Computed values

We ran r²SCAN on Lu2C3N6 (R-3c) (+1.6% uniaxial strain along [1-100], other dimensions held) and found that its energy difference ΔE with respect to the unstrained lattice is 1.051 meV atom⁻¹ and its uniaxial stress (tension positive) is 1.381 GPa.
When Ba1 I1 Lu1 O6 (P312) (+2% biaxial strain parallel to (0001)) is calculated with PBEsol+D3(BJ), the energy difference ΔE with respect to the unstrained lattice is 7.938 meV atom⁻¹ and the mean in-plane stress σ<sub>∥</sub> (positive = tensile) is 4.012 GPa.
We ran PET-OMAD-S (machine-learned potential) on As4 Si1 Sn1 Zn2 (I-42m) (+0.8% biaxial strain parallel to (001)) and found that its energy difference ΔE with respect to the unstrained lattice is 0.796 meV atom⁻¹ and its mean in-plane stress σ<sub>∥</sub> (positive = tensile) is 0.669 GPa.
When In2 Mg1 O6 Sn1 (R3) (-0.5% strain applied along the [1-100] axis) is calculated with PET-OMAD-S+D3(BJ) (machine-learned potential), the energy difference ΔE with respect to the unstrained lattice is 0.192 meV atom⁻¹ and the uniaxial stress (tension positive) is -1.037 GPa.
When Ca3SiO (Imma) (-3.6% uniaxial strain along [010]) is calculated with BEEF-vdW, the energy difference ΔE with respect to the unstrained lattice is 10.25 meV atom⁻¹ and the uniaxial stress (tension positive) is -4.297 GPa.
We ran GGA-PBEsol on Bi2 K1 Mg4 Sb1 (P4/mmm) (+2.4% strain applied along the [001] axis) and found that its energy difference ΔE with respect to the unstrained lattice is 1.795 meV atom⁻¹ and its uniaxial stress (tension positive) is 0.758 GPa.
When Sb3 Se2 (R-3m) (-3.6% biaxial strain parallel to (0001)) is calculated with GGA-PBEsol (remark: doubtful), the energy difference ΔE with respect to the unstrained lattice is 13.53 meV atom⁻¹.
We ran r²SCAN+D3(BJ)-ATM on As1 Be1 Cs2 P1 Rb2 (R3m) (under biaxial strain of +2.25% in the (0001) plane, other dimensions fixed) and found that its energy difference ΔE with respect to the unstrained lattice is 4.432 meV atom⁻¹ and its mean in-plane stress σ<sub>∥</sub> (positive = tensile) is 0.765 GPa.
When calcite-type GaBO<sub>3</sub> (+0.8% strain applied along the [0001] axis) is calculated with GGA-PBEsol, the energy difference ΔE with respect to the unstrained lattice is 0.316 meV atom⁻¹ and the uniaxial stress (tension positive) is 1.835 GPa.
We ran r²SCAN+D3(BJ)-ATM on LT-ZrMo<sub>2</sub>O<sub>8</sub> (+2% strain applied along the [010] axis) and found that its energy difference ΔE with respect to the unstrained lattice is 0.953 meV atom⁻¹ and its uniaxial stress (tension positive) is 0.838 GPa.
We ran GGA-PBEsol on C2 Si1 Ti1 (P-4m2) (+1.6% strain applied along the [100] axis) and found that its energy difference ΔE with respect to the unstrained lattice is 2.591 meV atom⁻¹ and its uniaxial stress (tension positive) is 4.449 GPa.
We ran GGA-PBEsol on Cu2 Ga1 In1 Te4 (I-4) (under biaxial strain of +2.25% in the (110) plane, other dimensions fixed) and found that its energy difference ΔE with respect to the unstrained lattice is 10.49 meV atom⁻¹ and its mean in-plane stress σ<sub>∥</sub> (positive = tensile) is 2.505 GPa.
When Ir3Ga2Al (P4/mmm) (+1.5% biaxial strain in the (001) plane, other dimensions held) is calculated with GGA-PBEsol, the energy difference ΔE with respect to the unstrained lattice is 10.11 meV atom⁻¹ and the mean in-plane stress σ<sub>∥</sub> (positive = tensile) is 7.478 GPa.
We ran r²SCAN on F6 Li1 Tl1 Zr1 (P312) (under biaxial strain of +3% in the (0001) plane, other dimensions fixed) and found that its energy difference ΔE with respect to the unstrained lattice is 6.523 meV atom⁻¹ and its mean in-plane stress σ<sub>∥</sub> (positive = tensile) is 1.890 GPa.
We ran SG4 on ordered Sn<sub>0.25</sub>Si<sub>0.25</sub>Ge<sub>0.5</sub> (P3m1) (+4.5% strain applied along the [1-100] axis) and found that its energy difference ΔE with respect to the unstrained lattice is 14.59 meV atom⁻¹ and its uniaxial stress (tension positive) is 4.101 GPa.
When ordered Cd<sub>0.4</sub>Zn<sub>0.6</sub>O (Cm) (-1.2% strain applied along the [100] axis) is calculated with r²SCAN, the energy difference ΔE with respect to the unstrained lattice is 0.719 meV atom⁻¹ and the uniaxial stress (tension positive) is -1.416 GPa.
When Ca1 Hg1 I2 (R-3m) (+4.5% biaxial strain parallel to (11-20)) is calculated with GGA-PBEsol, the energy difference ΔE with respect to the unstrained lattice is 7.543 meV atom⁻¹ and the mean in-plane stress σ<sub>∥</sub> (positive = tensile) is 0.602 GPa.
We ran r²SCAN+D4 on Zn6S5Te (Cm) (-1% uniaxial strain along [010]) and found that its energy difference ΔE with respect to the unstrained lattice is 0.608 meV atom⁻¹ and its uniaxial stress (tension positive) is -0.946 GPa.
When Be1 Cd1 S4 Zn2 (P3m1) (+4.5% shear, axes [1-100] and [0001]) is calculated with GGA-PBEsol, the energy difference ΔE with respect to the unstrained lattice is 3.068 meV atom⁻¹ and the tangential stress is 1.135 GPa.
When O3 Rb2 Te1 (P321) (under biaxial strain of +1.5% in the (0001) plane, other dimensions fixed) is calculated with r²SCAN-L, the energy difference ΔE with respect to the unstrained lattice is 1.604 meV atom⁻¹ and the mean in-plane stress σ<sub>∥</sub> (positive = tensile) is 0.999 GPa.
We ran GGA-PBEsol on Ag2 Br2 Cl2 Hg1 (C2) (+3.38% shear, axes [001] and [010]) and found that its energy difference ΔE with respect to the unstrained lattice is 0.507 meV atom⁻¹ and its tangential stress is 0.164 GPa.
When YHOSe (P21/m) (-1.5% biaxial strain in the (001) plane) is calculated with r²SCAN, the energy difference ΔE with respect to the unstrained lattice is 3.327 meV atom⁻¹ and the mean in-plane stress σ<sub>∥</sub> (positive = tensile) is -2.143 GPa.
When chalcopyrite ZnGeSb<sub>2</sub> (+3% biaxial strain parallel to (001)) is calculated with HSE, the energy difference ΔE with respect to the unstrained lattice is 14.12 meV atom⁻¹ and the mean in-plane stress σ<sub>∥</sub> (positive = tensile) is 2.519 GPa.
We ran r²SCAN+D3(BJ)-ATM on ilmenite-type LiNbO3 (R-3) (+1% biaxial strain in the (0001) plane) and found that its energy difference ΔE with respect to the unstrained lattice is 2.277 meV atom⁻¹ and its mean in-plane stress σ<sub>∥</sub> (positive = tensile) is 3.274 GPa.